crystal  symmetry  case  theory  remark  result
Ag₂HgSnTeS₃  Cm  H interstitial defect  a hydrogen-like model (on r2SCAN+rVV10's band mass)  a hydrogen-like estimate  deepest defect level measured from the nearest band edge 0.01 eV; E_C − E_D 0.01 eV
ordered Sr₀.₂₅Ca₀.₇₅O  Pm3̄m  Mg interstitial defect  r2SCAN, against HSE06's band edges  -  deepest defect level measured from the nearest band edge 0.18 eV
Ba2Y2O5  C2/m  Ca on Y's site  r2SCAN, against HSE06's band edges  -  deepest defect level measured from the nearest band edge 0.99 eV; dopant acceptor ionization energy E_A − E_V 0.99 eV
rutile SnO₂  -  Co interstitial defect  r2SCAN, against HSE06's band edges  -  deepest defect level measured from the nearest band edge 1.23 eV
Lu₃Ga₅O₁₂  Ia3̄d  Au interstitial defect  r2SCAN, against HSE06's band edges  -  deepest defect level measured from the nearest band edge 1.24 eV
ordered CdSe₀.₂S₀.₈  R3m  substitutional Na impurity at the Cd site  r2SCAN+rVV10, against HSE06's band edges  -  deepest defect level measured from the nearest band edge 0.45 eV; dopant acceptor ionization energy E_A − E_V 0.45 eV
CuInSnSe₄  I4̄  Al interstitial defect  r2SCAN, against HSE06's band edges  -  deepest defect level measured from the nearest band edge 0.60 eV